Computed values

CuIr (P4/mmm); DFT (PBEsol); resistivity times mean free path, ρλ (mean over directions) 4.375 10⁻¹⁶ Ω m²; resistivity times mean free path, ρλ (in the basal plane) 4.034 10⁻¹⁶ Ω m²; resistivity times mean free path, ρλ (along c) 5.263 10⁻¹⁶ Ω m²; Poisson's ratio (Hill average) 0.357; longitudinal speed of sound in a polycrystal 4.742 km/s; transverse speed of sound in a polycrystal 2.234 km/s
Zr2Zn (I4/mmm); DFT (PBE); resistivity times mean free path, ρλ (mean over directions) 10.35 10⁻¹⁶ Ω m²; resistivity times mean free path, ρλ (in the basal plane) 9.333 10⁻¹⁶ Ω m²; Poisson's ratio (Hill average) 0.340; longitudinal speed of sound in a polycrystal 4.652 km/s; transverse speed of sound in a polycrystal 2.289 km/s; elastic Debye temperature 279.5 K
TaRuNiAl (P4mm); DFT (PBEsol); resistivity times mean free path, ρλ (mean over directions) 8.694 10⁻¹⁶ Ω m²; resistivity times mean free path, ρλ (in the basal plane) 8.013 10⁻¹⁶ Ω m²; resistivity times mean free path, ρλ (along c) 10.47 10⁻¹⁶ Ω m²; Poisson's ratio (Hill average) 0.366; longitudinal speed of sound in a polycrystal 5.119 km/s; transverse speed of sound in a polycrystal 2.350 km/s
Al2AsP (R-3m); DFT (PBE); resistivity times mean free path, ρλ (mean over directions) 14.26 10⁻¹⁶ Ω m²; resistivity times mean free path, ρλ (in the basal plane) 13.32 10⁻¹⁶ Ω m²; resistivity times mean free path, ρλ (along c) 16.62 10⁻¹⁶ Ω m²; Poisson's ratio (Hill average) 0.277; longitudinal speed of sound in a polycrystal 6.392 km/s; transverse speed of sound in a polycrystal 3.553 km/s